Calculated properties

With DFT-PBEsol, we obtain for tetragonal ordered MgS0.5Se0.5 (I-42d) (remark: without LO-TO splitting) a highest Γ-point phonon frequency of 333 1/cm.